DFT results

HgInS2 (P63/mmc) / r²SCAN / density of states within about 0.2 eV of the Fermi level: 0.257 states/eV per atom